Computed values

With r2SCAN+rVV10, for the best-conducting or the mean polarisation, we obtain for MoSi2-type CuZr$_2$ a lowest plasmon energy for the electric field along the most conductive direction or averaged over directions of 15.41 eV.

Calculations on half-Heusler AuLiSb (wavelength: 633, thickness: 10) with PBEsol, for the best-conducting or the mean polarisation yield a lowest plasmon energy for the electric field along the most conductive direction or averaged over directions of 2.35 eV.